Calculated properties

Formula & Case & Functional & Remark & Longitudinal wave velocity along the c axis at constant electric displacement [km s⁻¹] \\
\hline
wurtzite-structure ZnO with 8.33% of its cation sites occupied by Cd & (0001) film, -1% epitaxial strain, one Zn$_{44}$Cd$_4$O$_{48}$ SQS supercell & GGA-PBEsol & not checked against measurements; the gap is narrow, which makes responses unsure & 6.33 \\